We ran r²SCAN+rVV10 with HSE06 band edges on Br on Te's site in Rb2Te3 in Pnma (site 4c at 0.01 0.25 0.7, in the growth that favours it most) and found that its formation energy ΔEf with the Fermi level at the center of the bandgap is 0.86 eV. When a magnesium-for-copper substitution (Mg_Cu) in erbium copper tin sulfide (Er₃CuSnS₇) in P6₃ (in the growth regime where the defect forms most readily) is calculated with r²SCAN with HSE06 band edges (remark: further charges may be stable), the formation energy ΔEf with the Fermi level at the center of the bandgap is 0.96 eV.